DFT results

With PBEsol, we obtain for a sheet of W2S3Se (on the lattice of Ti2S3Se) (remark: doubtful) an ionization potential (IP) of 5.20 eV.
With PBEsol, we obtain for YAlO3 [R-3c] (+1% biaxial strain in the (0001) plane) (remark: without LO-TO splitting) a maximum zone-center phonon frequency (no LO-TO splitting) of 744 1/cm.
With r2SCAN, we obtain for Y2Mn2AlSb [Amm2] (remark: doubtful) an atomic volume of 22.4 Å3/atom.
With GFN1-xTB (tight binding), we obtain for GeSi3C3Sn [Pmm2] a B0 of 158 GPa.
With PET-MAD-S 1.6 (machine-learned potential), we obtain for CoNi3Si8 [Pmmm] an atomic volume of 12.7 Å3/atom.
Calculations on WN [P63mc] with PET-MAD-S 1.6 (machine-learned potential) yield a GH of 81.74 GPa, a VRH Young's modulus of 222.1 GPa, an elastic stiffness coefficient c11 of 342.1 GPa, an elastic stiffness coefficient c12 of 130.1 GPa, an elastic stiffness coefficient c13 of 261.0 GPa and an elastic stiffness coefficient c33 of 609.8 GPa. When WN (phase not stated) is measured, the Young's modulus is 390 GPa (single crystal).
Calculations on InAuO [Cmme] with PBE yield a N(E) within ~0.4 eV of EF of 0.127 states/eV per atom.
With PBE+D3(BJ), we obtain for In4TeSeS2 [P3m1] (+1.5% biaxial strain in the (0001) plane, other dimensions held) a strain energy of 3.181 meV/atom and a mean in-plane stress σ∥ (positive = tensile) of 1.135 GPa.
Calculations on tetragonal CsO2 (-2% biaxial strain in the (001) plane) with SevenNet-l3i5 (machine-learned potential) yield a wavenumber of the lowest-lying optical phonon at the Brillouin zone centre (negative if imaginary) of 100.2 1/cm.
Calculations on IrAuAg2 [Pmm2] with optB88-vdW yield a ΔEf of 0.26 eV/atom.
Calculations on NbPbC2 [P-3m1] with PET-OMAD-S (machine-learned potential) yield a ΔEf of 0.77 eV/atom.
With r2SCAN+SOC, we obtain for a sheet of SiF4 (remark: without LO-TO splitting) a maximum zone-center phonon frequency (no LO-TO splitting) of 1118 1/cm.
With rev-vdW-DF2, we obtain for 1T-ZrSe2 [P-3m1] a GH of 24.09 GPa, a VRH Young's modulus of 58.18 GPa, an elastic stiffness coefficient c11 of 109.0 GPa, an elastic stiffness coefficient c12 of 22.18 GPa and an elastic stiffness coefficient c13 of 8.49 GPa.
Calculations on TaSbO5 [Pmc21] with PET-OMat-S (machine-learned potential) (remark: without LO-TO splitting) yield a maximum zone-center phonon frequency (no LO-TO splitting) of 957 1/cm.
With PBEsol, we obtain for Ge2SiN4 [I-42d] (-2% biaxial strain in the (001) plane) a strain energy of 7.485 meV/atom and a mean in-plane stress σ∥ (positive = tensile) of -5.417 GPa.
With PBE+D3(BJ), we obtain for AlB3N4 [Imm2] a ΔEf of -0.83 eV/atom.